Simulation summary

Formula & Symmetry & Case & Theory & Remark & Result & lab value \\
\hline
C3GeSi & R-3m, No. 166 & - & rVV10 & - & lowest ω_opt(Γ) (< 0 if imaginary) 109.2 cm-1 & - \\
BaLaO6RuSr & R3, No. 146 & - & HSE & not the ground state & theoretical energy band gap 2.31 eV & - \\
F6LiRu & R-3, No. 148 & - & AM05 & - & ΔE_f -2.12 eV/atom & - \\
Pb7Se8Sn & Fm-3m, No. 225 & - & r2SCAN0 & - & cell volume per atom 28.9 Å³ per atom & - \\
HgMgS4Zn2 & P3m1, No. 156 & - & DFT-LDA & - & theoretical energy band gap 0.86 eV & - \\
AuO2Sc2 & I4/mmm, No. 139 & - & GGA-PBEsol & - & cell volume per atom 14.3 Å³ per atom & - \\
wurtzite BeS & P63mc & +1% biaxial strain in the (0001) plane & r²SCAN & - & a-axis length 3.471 Å; length of lattice vector c 5.648 Å; mass density 2.314 g/cm^3; average nearest-neighbor distance ⟨d_NN⟩ 2.119 Å; shortest center-to-vertex distance in the Be coordination polyhedron 2.119 Å; longest Be–neighbour distance in the first coordination sphere 2.124 Å & unstrained BeS (ZnS type, F-43m): density = 2.36 g/cm³ \\
LiPbRhTi & F-43m, No. 216 & +1% [001] uniaxial strain & GLLB-SC & - & theoretical minimum direct band gap 1.873 eV & - \\
Al3AsInN3 & R3m, No. 160 & - & SCAN+rVV10 & - & N(E) within ~0.2 eV of E_F 0.130 states/eV per atom & - \\
C2VW & P31m, No. 157 & - & GGA-PBEsol & - & N(E) within ~0.4 eV of E_F 0.372 states/eV per atom; modulus of rigidity (Hill average) 134.0 GPa; Young's modulus (Voigt–Reuss–Hill average) 349.9 GPa; elastic stiffness coefficient c11 459.2 GPa; elastic stiffness coefficient c12 222.3 GPa; elastic stiffness coefficient c13 182.6 GPa & - \\
AgBa2O3 & Immm, No. 71 & - & vdW-DF-cx & - & N(E) within ~0.2 eV of E_F 0.108 states/eV per atom & - \\
MgO6Sc2Si & R-3, No. 148 & - & GGA-PBEsol & - & theoretical minimum direct band gap 4.777 eV & - \\
CaPb2S5Sn2 & Imm2, No. 44 & - & r²SCAN & - & cell volume per atom 25.3 Å³ per atom & - \\
CuNiSn4 & P4/mmm, No. 123 & - & PET-OMat-S (machine-learned potential) & - & cell volume per atom 21.9 Å³ per atom & - \\
Al2Fe9Zn & P-3m1, No. 164 & - & r²SCAN & - & ΔE_f -0.11 eV/atom & - \\
Pb2SnCdSe4 & Pm & - & GGA-PBEsol & - & ΔE_f -0.39 eV/atom & - \\